cubic CaSiF6 (Fm-3m), V(Si)⁰, vs. pure elements, 32 atoms/cell by DFT (LDA) (remark: doubtful: it includes the strain energy of another functional's geometry) → defect formation energy 21.9 eV
ZnHfN2 (I-42d), neutral Zn-on-Hf antisite, 32-atom cell, from the pure elements by BLYP (remark: doubtful: it includes the strain energy of another functional's geometry) → defect formation energy 6.5 eV
Hf2TiSe4Te2, V(Hf)⁰ (next to 3 Se and 3 Te) in a sheet, vs. pure elements, 27 atoms/cell by optB88-vdW (remark: doubtful: it includes the strain energy of another functional's geometry) → defect formation energy 4.9 eV
YTaCo4B4 (P4/mmm), neutral B vacancy (4-fold site), 40-atom cell, from the pure elements by DFT-r2SCAN → defect formation energy 2.6 eV
monoclinic Rb2Cd2OSe2 (C2/m), V(Rb)⁰, vs. pure elements, 28 atoms/cell by MACE-MPA-0 (machine-learned potential) → defect formation energy 2.2 eV
MnPt14Pd (P4/mmm), neutral Pt vacancy (site 3 of 5), 32-atom cell, from the pure elements by DFT-HSE06 (remark: doubtful: it includes the strain energy of another functional's geometry) → defect formation energy 1.3 eV
tetragonal hafnium tin oxide HfSnO4 (P-421m), Sn(Hf)⁰, vs. pure elements, 24 atoms/cell by DFT-HSE06 (remark: doubtful: it includes the strain energy of another functional's geometry) → defect formation energy 5.6 eV
Y8C3N (R-3m), neutral Y vacancy (next to 2 C and 1 N), 24-atom cell, from the pure elements by DFT (LDA) (remark: doubtful: it includes the strain energy of another functional's geometry) → defect formation energy 3.5 eV
tetragonal CrPd6Sn intermetallic (P4/mmm), Cr(Sn)⁰, vs. pure elements, 32 atoms/cell by BEEF-vdW (remark: doubtful: it includes the strain energy of another functional's geometry) → defect formation energy 1.4 eV
trigonal GaBNP (P3m1), B(Ga)⁰, vs. pure elements, 36 atoms/cell by r2SCAN+rVV10 (remark: doubtful: it includes the strain energy of another functional's geometry) → defect formation energy 1.1 eV
rhombohedral indium aluminum nitride InAl2N3 (R3), Al(In)⁰ (site 2 of 2), vs. pure elements, 24 atoms/cell by DFT-r2SCAN → defect formation energy -3.4 eV
tetragonal LaZnGa3 intermetallic (I4mm), Ga(Zn)⁰, vs. pure elements, 25 atoms/cell by DFT-HSE06 (remark: doubtful: it includes the strain energy of another functional's geometry) → defect formation energy 0.1 eV
K2CuBr3 (Pnma), neutral K interstitial, 48-atom cell, from the pure elements by SevenNet-0 (machine-learned potential) → defect formation energy -0.6 eV
hexagonal ZrTiCSe (P63mc), Ti(i)⁰, vs. pure elements, 32 atoms/cell by DFT-HSE06 (remark: doubtful: it includes the strain energy of another functional's geometry) → defect formation energy 4.1 eV
Hf3ZrCo4 (R-3m), neutral Co-on-Zr antisite, 32-atom cell, from the pure elements by PET-OMat-S (machine-learned potential) → defect formation energy 1.1 eV
orthorhombic cadmium mercury zinc sulfide Cd2HgZnS4 (Pmm2), Hg(Zn)⁰, vs. pure elements, 32 atoms/cell by DFT-r2SCAN → defect formation energy 1.5 eV
Sr4SnP (P4/mmm), neutral P vacancy, 24-atom cell, from the pure elements by DFT-r2SCAN → defect formation energy 4.1 eV
hexagonal yttrium antimonide Y5Sb3 (P63/mcm), V(Y)⁰ (8-fold site), Sb-rich environment, 32 atoms per supercell by r2SCAN+SOC (remark: doubtful: it includes the strain energy of another functional's geometry) → defect formation energy -0.9 eV
CaAu2In (Fm-3m), neutral Au-on-In antisite, 32-atom cell, from the pure elements by DFT-PBEsol → defect formation energy 0.4 eV
orthorhombic ordered In0.125Ga0.875Sb (Pmm2), Li(i)⁰, vs. pure elements, 32 atoms/cell by DFT-PBEsol (remark: doubtful) → defect formation energy -0.3 eV
CaMgSc4O8 (R3m), neutral Sc vacancy (6-fold site), 28-atom cell, from the pure elements by DFT (LDA) (remark: doubtful: it includes the strain energy of another functional's geometry) → defect formation energy 13.8 eV
orthorhombic TiWPt2Al4 intermetallic (Pmm2), Pt(Al)⁰ (site 4 of 4), vs. pure elements, 32 atoms/cell by rev-vdW-DF2 (remark: doubtful: it includes the strain energy of another functional's geometry) → defect formation energy 0.5 eV
cubic Ba2MgSeO6 (Fm-3m), V(O)⁰, vs. pure elements, 40 atoms/cell by DFT-HSE06 (remark: doubtful: it includes the strain energy of another functional's geometry) → defect formation energy 2.4 eV
triclinic ScSb3Se6 (P1), V(Se)⁰ (site 2 of 6), vs. pure elements, 30 atoms/cell by HSE06+D3(BJ) (remark: doubtful: it includes the strain energy of another functional's geometry) → defect formation energy 2.4 eV